First-principles data

Q: What does vdW-DF-C09 give for Mo2Ti2CN (space group I-4m2, tetragonal) (remark: doubtful: it includes the strain energy of another functional's geometry)?
A: The formation enthalpy is -0.77 eV atom⁻¹.

Task: estimate the GGA-PBEsol result for NiFeB2 (space group Pmn21, orthorhombic) (remark: doubtful: it includes the strain energy of another functional's geometry).
Answer: formation enthalpy -0.41 eV atom⁻¹

Q: What does optB86b-vdW give for ordered TaBr2.5Cl1.5 (space group Cm, monoclinic) (remark: doubtful: it includes the strain energy of another functional's geometry)?
A: The formation enthalpy is -1.31 eV atom⁻¹.

Task: estimate the LDA result for Pt3SSe5 (space group P31m) (remark: doubtful: it includes the strain energy of another functional's geometry).
Answer: formation enthalpy -0.43 eV atom⁻¹

Q: What does GGA-PBE give for In5Ta3 (space group Im-3m, cubic) (remark: doubtful: it includes the strain energy of another functional's geometry)?
A: The formation enthalpy is 0.54 eV atom⁻¹.

Task: estimate the GGA-PBEsol result for Al2ClF5 (space group I4/mmm).
Answer: formation enthalpy -3.12 eV atom⁻¹

Task: estimate the PET-OMAD-S (machine-learned potential) result for Zr2Hf2Si4SeS3 (space group I4mm, tetragonal).
Answer: formation enthalpy -1.26 eV atom⁻¹

Task: estimate the GGA-PBE result for WRuO4 (space group P-421m) (remark: doubtful: it includes the strain energy of another functional's geometry).
Answer: formation enthalpy -1.59 eV atom⁻¹

Task: estimate the PBEsol+D3 result for a two-dimensional crystal of Sn3MgO4 (space group I4mm, tetragonal) (1L).
Answer: formation enthalpy -1.47 eV atom⁻¹

Task: estimate the LDA result for Ga2ScPO7 (space group Cm, monoclinic).
Answer: formation enthalpy -2.76 eV atom⁻¹

Q: What does MACE-MPA-0 (machine-learned potential) give for Pd12Th3Hf (space group P-3m1, trigonal)?
A: The formation enthalpy is -0.92 eV atom⁻¹.

Experiment gives Co3Nb (phase not stated) a formation enthalpy of -14.1 kcal/mol (298 K).
Task: estimate the GGA-PBEsol result for L12 Co3Nb.
Answer: formation enthalpy -0.22 eV atom⁻¹

Q: What does GGA-PBE give for BaSrHfTiO6 (space group Pmm2) (remark: doubtful: it includes the strain energy of another functional's geometry)?
A: The formation enthalpy is -3.25 eV atom⁻¹.

Task: estimate the PET-OMat-S (machine-learned potential) result for NiTiSi2 (space group Pmmn, orthorhombic).
Answer: formation enthalpy -0.49 eV atom⁻¹

Task: estimate the SevenNet-l3i5 (machine-learned potential) result for Al6CaSr3O13 (space group R3m, rhombohedral).
Answer: formation enthalpy -3.03 eV atom⁻¹

Q: What does LDA give for YInSiGeO7 (space group P1)?
A: The formation enthalpy is -2.74 eV atom⁻¹.

Q: What does MACE-MPA-0 (machine-learned potential) give for CdZnSi2O6 (space group Cm, monoclinic)?
A: The formation enthalpy is -2.08 eV atom⁻¹.

Task: estimate the PBE+D3(BJ) result for a two-dimensional crystal of SnZrS4 (space group P2/m, monoclinic) (1L).
Answer: formation enthalpy -0.94 eV atom⁻¹

Task: estimate the MACE-MPA-0 (machine-learned potential) result for Sn3SSeTe (space group P3m1, trigonal).
Answer: formation enthalpy -0.37 eV atom⁻¹

Q: What does r²SCAN give for Sn6CuAu5 (space group P-3m1, trigonal) (remark: doubtful: it includes the strain energy of another functional's geometry)?
A: The formation enthalpy is -0.12 eV atom⁻¹.

Q: What does PBE+D3(BJ) give for SnTiS2Se2 (space group Pm, monoclinic)?
A: The formation enthalpy is -0.80 eV atom⁻¹.

Q: What does revTPSS give for BaSrZnTeO6 (space group F-43m)?
A: The formation enthalpy is -2.04 eV atom⁻¹.

Q: What does r²SCAN+rVV10 give for W3MoSe4Te4 (space group Cm) (remark: doubtful: it includes the strain energy of another functional's geometry)?
A: The formation enthalpy is -0.36 eV atom⁻¹.

Task: estimate the LDA result for ordered In0.5Ga0.5Sb (space group Cm, monoclinic).
Answer: formation enthalpy -0.09 eV atom⁻¹

Q: What does RPBE give for a two-dimensional crystal of V2TiHfO8?
A: The formation enthalpy is -2.49 eV atom⁻¹.

Q: What does MACE-MPA-0 (machine-learned potential) give for In2Al2Sb3N (space group Cmm2, orthorhombic)?
A: The formation enthalpy is -0.11 eV atom⁻¹.

Task: estimate the PET-OMat-S (machine-learned potential) result for Al6AsP2Sb3 (space group Cm, monoclinic).
Answer: formation enthalpy -0.30 eV atom⁻¹

Q: What does GGA-PBEsol give for SnSi5C6 (space group P3m1, trigonal)?
A: The formation enthalpy is 0.00 eV atom⁻¹.

Task: estimate the LDA result for Zn5MgS2Se3Te (space group Pm, monoclinic) (remark: doubtful: it includes the strain energy of another functional's geometry).
Answer: formation enthalpy -0.75 eV atom⁻¹

Q: What does PBE+D3(BJ) give for PtTiSe4 (space group P-3m1, trigonal)?
A: The formation enthalpy is -0.72 eV atom⁻¹.

Q: What does SevenNet-0 (machine-learned potential) give for Nb2TaLi6O6 (space group P-31m, trigonal)?
A: The formation enthalpy is -1.77 eV atom⁻¹.

Q: What does SevenNet-0 (machine-learned potential) give for SrBa2F6 (space group P-3m1)?
A: The formation enthalpy is -3.88 eV atom⁻¹.